DFT results

MS0 gives the (110) surface of MgYAu2 (space group P4/mmm) (9.6 Å film) a work function of 3.45 eV.
hybrid DFT (HSE06) gives the Al1 Pd3 Sc2(10-10) surface (space group P-3m1) (11.7 Å thick) a work function of 3.78 eV.
DFT (r2SCAN) gives the Ge2 Nb1 Ni1(100) surface (space group P4/nmm) (11.0 Å thick) (remark: doubtful) a work function of 4.53 eV.
r²SCAN+SOC predicts that the Pt1 Ta1(001) surface (space group Pmma) (14.9 Å thick) has a work function of 4.06 eV.
hybrid DFT (HSE06) gives the (10-11) surface of Cu6Zn (space group R-3) (12.7 Å film) a work function of 4.16 eV.
DFT (PBEsol) gives the Br3 Np1(0001) surface (space group P63/m) (6.5 Å thick) (remark: doubtful: the run may have ended in a false, metastable or unconverged electronic or spin state) a work function of 4.49 eV.
r²SCAN+SOC gives the Cu1 Mo5 Nb6(001) surface (space group Immm) (6.7 Å thick) a work function of 4.86 eV.
DFT (r2SCAN) gives the Ni5 Ru4 V4(100) surface (space group I4/m) (13.8 Å thick) a work function of 4.25 eV.
vdW-DF-C09 gives the N4 Ti4 V1(001) surface (space group I4/m) (4.2 Å thick) a work function of 2.75 eV.
vdW-DF2 predicts that the Mo2 N3(010) surface (space group Cm) (17.1 Å thick) (remark: doubtful) has a work function of 4.70 eV.
DFT (PBEsol) gives the Au1 Ba2 Se1(001) surface (space group Pmmn) (9.4 Å thick) a work function of 2.33 eV.
MGGAC gives the (010) surface of V5Si (space group Cmmm) (12.2 Å film) a work function of 5.19 eV.
r²SCAN+SOC gives the Mo1 Ta1 W5(100) surface (space group Fmm2) (7.9 Å thick) a work function of 4.16 eV.
DFT (r2SCAN) predicts that a (100) film of LaTaGe (about 8 Å thick (on the ordered crystal's own axes), with Y for the outermost La) has a work function of 3.82 eV.
v2-sregTM predicts that the Co1 Si1 Zr1(100) surface (space group Pnma) (16.0 Å thick) has a work function of 4.79 eV.
hybrid DFT (HSE06) predicts that a two-dimensional (2D) nanosheet of Se1 Te1 W1 has a work function of 4.68 eV.